Simulation summary

crystal, system, theory, remark, standard Gibbs energy change at 25 °C [kJ/mol]
"the aqueous conversion of [Ba(C4H4O6)(H2O)7] (distorted bicapped square antiprismatic, singlet, ligand bound by 2 alcohol OH and 1 carboxyl O, protonated at coordinated alcohol O ×2) to [Ba(C4H4O6)(H2O)5] (dodecahedral, singlet, ligand bound by 2 alcohol OH and 1 carboxyl O, protonated at coordinated alcohol O ×2)", "balanced by liquid water; ligand, in any protonation state: L-tartrate", r2SCAN-D4/SMD//B3LYP-D4 with no outer waters, not checked against measurements, -15.0
"aqueous conversion of [Bi(NH3)3(H2O)3]³⁺ (roughly octahedral, singlet) to [Bi(NH3)3(H2O)2]³⁺ (square pyramidal, singlet)", atom balance closed with H2O(liq), PBE0-D3(BJ)/SMD//B3LYP-D4 with no outer waters, not checked against measurements, 3.6
"aqueous conversion of [Hf(NH2O)(OH)(H2O)5]²⁺ (distorted dodecahedral, singlet, ligand bound by 1 O on N and 1 amine N) to [Hf(NH2OH)(OH)2(H2O)4]²⁺ (pentagonal bipyramidal, singlet, ligand bound by 1 O on N, protonated at amine N)", "balanced by liquid water; ligand, in any protonation state: hydroxylamine", ωB97M-V/SMD//B3LYP-D4 with no outer waters, not checked against measurements, -7.9
"aqueous conversion of [Hf(H3SiO4)(OH)4(H2O)]⁻ (octahedral, singlet, ligand bound by 1 O, protonated at O ×3) to [Hf(H3SiO4)(OH)4]⁻ (trigonal bipyramidal, singlet, ligand bound by 1 O, protonated at O ×3)", "balanced by liquid water; ligand, in any protonation state: silicate", ωB97M-V/SMD//B3LYP-D4 with no outer waters, not checked against measurements, 10.9
"aqueous conversion of [Ru(C4H3O6)(H2O)3] (octahedral, doublet, ligand bound by 1 alcohol O and 2 carboxyl O, protonated at alcohol O) to [Ru(C4H4O6)(OH)(H2O)3] (octahedral, doublet, ligand bound by 1 alcohol O and 1 carboxyl O, protonated at alcohol O and carboxyl O)", "balanced by liquid water; ligand, in any protonation state: L-tartrate", ωB97M-V/SMD//B3LYP-D4 with no outer waters, not checked against measurements, 26.6
"the aqueous conversion of [Sn(C2H8NO)(OH)(H2O)3]²⁺ (roughly square pyramidal, singlet, ligand bound by 1 alcohol OH, protonated at amine N and coordinated alcohol O) to [Sn(C2H8NO)(OH)(H2O)2]²⁺ (seesaw, singlet, ligand bound by 1 alcohol OH, protonated at amine N and coordinated alcohol O)", "balanced by liquid water; ligand, in any protonation state: ethanolamine", r2SCAN-D4/SMD//B3LYP-D4 with no outer waters, not checked against measurements, 3.0
"the aqueous conversion of [WO2(H3SiO4)(OH)(H2O)2] (octahedral, singlet, ligand bound by 1 O, protonated at O ×3) to [WO(H3SiO4)(OH)3(H2O)] (octahedral, singlet, ligand bound by 1 O, protonated at O ×3)", "balanced by liquid water; ligand, in any protonation state: silicate", ωB97M-V/SMD//B3LYP-D4 with 12 explicit outer waters and a learned potential's vibrations, not checked against measurements; unsure by about 10 kJ/mol, 5.0
"aqueous conversion of [Y(C4H4O6)(H2O)5]⁺ (dodecahedral, singlet, ligand bound by 1 alcohol OH and 2 carboxyl O, protonated at alcohol O and coordinated alcohol O) to [Y(C4H4O6)(H2O)6]⁺ (dodecahedral, singlet, ligand bound by 1 alcohol OH and 1 carboxyl O, protonated at alcohol O and coordinated alcohol O)", "balanced by liquid water; ligand, in any protonation state: L-tartrate", r2SCAN-D4/SMD//B3LYP-D4 with no outer waters, not checked against measurements, 22.9
"aqueous conversion of [Cu(CH5N)(H2O)5]²⁺ (octahedral, doublet, ligand bound by 1 amine N) to [Cu(CH5N)(H2O)4]²⁺ (square pyramidal, doublet, ligand bound by 1 amine N)", "balanced by liquid water; ligand, in any protonation state: methylamine", LC-ωPBE-D3(BJ)/SMD//B3LYP-D4 with no outer waters, not checked against measurements, -1.5
"aqueous conversion of [Hf(C6H4O2)(OH)4]²⁻ (octahedral, singlet, ligand bound by 2 phenolic O) to [Hf(C6H4O2)(OH)4(H2O)]²⁻ (pentagonal bipyramidal, singlet, ligand bound by 2 phenolic O)", "balanced by liquid water; ligand, in any protonation state: catecholate", ωB97M-V/SMD//B3LYP-D4 with no outer waters, not checked against measurements, 29.7
"aqueous conversion of [Mn(C2O4)(H2O)4] (octahedral, sextet, ligand bound by 2 carboxyl O) to [Mn(C2O4)(H2O)5] (pentagonal bipyramidal, sextet, ligand bound by 2 carboxyl O)", "balanced by liquid water; ligand, in any protonation state: oxalate", PBE0-D3(BJ)/SMD//B3LYP-D4 with no outer waters, not checked against measurements, 23.5
"aqueous conversion of [Ti(SO3)(OH)2(H2O)2] (distorted octahedral, singlet, ligand bound by 2 O) to [Ti(SO3)(OH)2(H2O)3] (octahedral, singlet, ligand bound by 1 O)", "balanced by liquid water; ligand, in any protonation state: sulfite", r2SCAN-D4/SMD//B3LYP-D4 with no outer waters, not checked against measurements, 19.4
"aqueous conversion of [Bi(H2PO4)(OH)(H2O)4]⁺ (pentagonal pyramidal, singlet, ligand bound by 1 phosphoryl O, protonated at phosphoryl O ×2) to [Bi(H2PO4)(OH)(H2O)3]⁺ (square pyramidal, singlet, ligand bound by 1 phosphoryl O, protonated at phosphoryl O ×2)", "balanced by liquid water; ligand, in any protonation state: phosphate", r2SCAN-D4/SMD//B3LYP-D4 with no outer waters, not checked against measurements, 1.0
"aqueous conversion of [Zn(C2H3O2)(OH)(H2O)3] (trigonal bipyramidal, singlet, ligand bound by 1 carboxyl O) to [Zn(C2H3O2)(OH)(H2O)2] (tetrahedral, singlet, ligand bound by 1 carboxyl O)", "balanced by liquid water; ligand, in any protonation state: acetate", r2SCAN-D4/SMD//B3LYP-D4 with no outer waters, not checked against measurements, -4.5
"the aqueous conversion of [Au(C3H3O4)(OH)(H2O)2]⁺ (square planar, singlet, ligand bound by 1 carboxyl O, protonated at carboxyl O) to [Au(C3H3O4)(OH)(H2O)]⁺ (square planar, singlet, ligand bound by 2 carboxyl O, protonated at carboxyl O)", "balanced by liquid water; ligand, in any protonation state: malonate", LC-ωPBE-D3(BJ)/SMD//B3LYP-D4 with no outer waters, not checked against measurements, 3.5
"aqueous conversion of [La(C2H4NO2)(H2O)8]²⁺ (tricapped trigonal prismatic, singlet, ligand bound by 1 carboxyl O) to [La(C2H4NO2)(H2O)6]²⁺ (dodecahedral, singlet, ligand bound by 1 amine N and 1 carboxyl O)", "balanced by liquid water; ligand, in any protonation state: glycinate", ωB97M-V/SMD//B3LYP-D4 with no outer waters, not checked against measurements, -8.8
"aqueous conversion of [Cd(NO3)(OH)(H2O)4] (distorted octahedral, singlet, ligand bound by 1 O) to [Cd(NO3)(OH)(H2O)3] (octahedral, singlet, ligand bound by 2 O)", "balanced by liquid water; ligand, in any protonation state: nitrate", PBE0-D3(BJ)/SMD//B3LYP-D4 with no outer waters, not checked against measurements, -14.1
"aqueous conversion of [BiF(H2O)7]²⁺ (dodecahedral, singlet) to [BiF(H2O)5]²⁺ (pentagonal pyramidal, singlet)", atom balance closed with H2O(liq), LC-ωPBE-D3(BJ)/SMD//B3LYP-D4 with no outer waters, not checked against measurements, 2.4
"aqueous conversion of [Pb(NH3)2(OH)(H2O)]⁺ (distorted seesaw, singlet) to [Pb(NH3)2(OH)]⁺ (trigonal pyramidal, singlet)", atom balance closed with H2O(liq), PBE0-D3(BJ)/SMD//B3LYP-D4 with no outer waters, not checked against measurements, -6.9
"aqueous conversion of [Si(C2H4NO2)(OH)5]²⁻ (octahedral, singlet, ligand bound by 1 amine N) to [SiO2(C2H4NO2)(OH)]²⁻ (tetrahedral, singlet, ligand bound by 1 amine N)", "balanced by liquid water; ligand, in any protonation state: glycinate", r2SCAN-D4/SMD//B3LYP-D4 with no outer waters, not checked against measurements, 10.2
"reaction [Hf(OH)4(H2O)2] (distorted octahedral, S = 0) → [Hf(OH)4(H2O)] (trigonal bipyramidal, S = 0) in water", atom balance closed with H2O(liq), PBE0-D3(BJ)/SMD//B3LYP-D4 with no outer waters, not checked against measurements, 4.7
"aqueous conversion of [Cu(C2H3O3)(H2O)4]⁺ (octahedral, doublet, ligand bound by 1 alcohol OH and 1 carboxyl O, protonated at coordinated alcohol O) to [Cu(C2H3O3)(H2O)5]⁺ (octahedral, doublet, ligand bound by 1 carboxyl O, protonated at alcohol O)", "balanced by liquid water; ligand, in any protonation state: glycolate", ωB97M-V/SMD//B3LYP-D4 with no outer waters, not checked against measurements, 4.1
"aqueous conversion of [Si(C6H6O7)(OH)2(H2O)] (trigonal bipyramidal, singlet, ligand bound by 1 alcohol O and 1 carboxyl O, protonated at carboxyl O ×2) to [Si(C6H7O7)(OH)3] (tetrahedral, singlet, ligand bound by 1 alcohol O, protonated at carboxyl O ×3)", "balanced by liquid water; ligand, in any protonation state: citrate", PBE0-D3(BJ)/SMD//B3LYP-D4 with no outer waters, not checked against measurements, 5.2
"aqueous conversion of [YF2(OH)(H2O)4] (capped octahedral, singlet) to [YF2(OH)(H2O)3] (octahedral, singlet)", atom balance closed with H2O(liq), r2SCAN-D4/SMD//B3LYP-D4 with no outer waters, not checked against measurements, -7.9